CsCl-type LiAg (space group Pm-3m) by r2SCAN => density 6.12 g/cm^3, energy above the convex hull of competing phases 8 meV per atom, cohesive energy 2.38 eV atom⁻¹, D(E_F) 0.28 per eV per atom; vs expt.: density = 5.99 g/cm³ (CsCl type)
FGaO (space group Pmn21) by r2SCAN => density 5.53 g/cm^3, energy above the convex hull of competing phases 37 meV per atom, cohesive energy 4.60 eV atom⁻¹
BaF2FeO4P (space group P21/c) by r2SCAN+U => density 4.60 g/cm^3, energy above the convex hull of competing phases -49 meV per atom
ordered InAs0.5P0.5 (space group P-4m2) by r2SCAN+rVV10 => density 5.20 g/cm^3, energy above the convex hull of competing phases 5 meV per atom, cohesive energy 3.33 eV atom⁻¹
scheelite erbium orthovanadate by r2SCAN => density 6.80 g/cm^3, energy above the convex hull of competing phases 23 meV per atom
BaCoO5Y2 (space group Pnma) by r2SCAN+U => density 6.06 g/cm^3, energy above the convex hull of competing phases -2 meV per atom
AlN3SiSr (space group P21) by r2SCAN => density 4.18 g/cm^3, energy above the convex hull of competing phases 6 meV per atom, cohesive energy 5.54 eV atom⁻¹; vs expt.: AlN3SiSr (orthorhombic, Cmc21): density = 4.145 g/cm³ (calculated from X-ray cell)
Heusler Co2MnSn by r2SCAN => density 9.18 g/cm^3, energy above the convex hull of competing phases -14 meV per atom, cohesive energy 4.09 eV atom⁻¹, D(E_F) 0.39 per eV per atom